Simulation summary

According to PET-OMAD-S (machine-learned potential), Ga₃InN₄ [R3m] (on the lattice of InAl3N4) has a bulk elastic modulus of 210 GPa.